Compound & System & Theory & Remark & Log10 of the desorption rate constant in s⁻¹ (200 °C) & Log10 of the desorption rate constant in s⁻¹ (300 °C) & Log10 of the desorption rate constant in s⁻¹ (400 °C) \\
\hline
SiH3OCH(CH3)2 adsorbed on Si/Ti-terminated Ti5Si3(0001) & - & detailed balance with unit sticking on rev-vdW-DF2 & this method missed its lab check on binding energies; the program warned about an electronic state & -12.4 & -6.9 & -3.1 \\
AlH2(EtCp) adsorbed on Al-terminated Ni2Al3(10-11) & - & detailed balance with unit sticking on r2SCAN+rVV10//rev-vdW-DF2 & the same calculation in rev-vdW-DF2 missed its lab check on binding energies; an adsorbate's ring lies on the surface, and has nearly left its metal & -8.6 & -3.4 & 0.1 \\
CHCNH$_{2}$ on η2-CuAl(001), Al/Cu termination, axes chosen so that b < c < a & - & detailed balance with unit sticking on rev-vdW-DF2 & this method missed its lab check on binding energies & -9.0 & -4.3 & -1.0 \\
Al(CH$_{3}$)Cl$_{2}$ on the (100) surface of rhodium & - & detailed balance with unit sticking on rev-vdW-DF2 & this method missed its lab check on binding energies; some starts fell apart, so it may be short-lived & -7.0 & -2.8 & 0.0 \\
Al(N(CH$_{3}$)$_{2}$)F$_{2}$(ads) on NiAl(100) with outermost Al layer & - & detailed balance with unit sticking on RPBE//rev-vdW-DF2 & the same calculation in rev-vdW-DF2 missed its lab check on binding energies & -2.5 & 1.1 & 3.6 \\
surface fragment Al(Me-amd)(CH$_{3}$)$_{2}$ on the Al/Ru-terminated (110) face of RuAl & Me-amd: N,N'-dimethylacetamidinate & detailed balance with unit sticking on optB88-vdW//rev-vdW-DF2 & the same calculation in rev-vdW-DF2 missed its lab check on binding energies; some starts fell apart, so it may be short-lived & -0.1 & 3.6 & 6.1 \\
Ni(dmap)2 adsorbed on Ni/Si-terminated NiSi(111) & dmap: 1-dimethylamino-2-propoxide & detailed balance with unit sticking on rev-vdW-DF2 & this method missed its lab check on binding energies; some starts fell apart, so it may be short-lived & -32.1 & -23.5 & -17.5 \\
Al(N(CH3)2)2I adsorbed on Al/Cu-terminated θ-CuAl2(101) & - & detailed balance with unit sticking on rev-vdW-DF2 & this method missed its lab check on binding energies & -5.8 & -1.3 & 1.8 \\